First-principles data

r²SCAN+rVV10 run on Hf₀.₅Zr₀.₅O₂:Al (12.5 cat%) in the monoclinic P21/c phase with compensating V_O on 3.12% of sites, clamped to the polar phase's (111) plane at +2% biaxial strain, in its own lowest orientation, one quasi-random Hf14Zr14Al4O62 cell (remark: not checked against measurements) finished: mean optical permittivity = 4.67
rev-vdW-DF2 run on overlayer of O atoms on the mixed Si/Ti termination of C54-type TiSi₂(131) (axes chosen so that a < b < c), 1.11 nm² cell (remark: not checked against measurements) finished: mean formation energy per adsorbate (0.9 per nm², against O2(g)) = -4.33 eV, mean formation energy per adsorbate (2.7 per nm², against O2(g)) = -4.28 eV, mean formation energy per adsorbate (5.4 per nm², against O2(g)) = -4.08 eV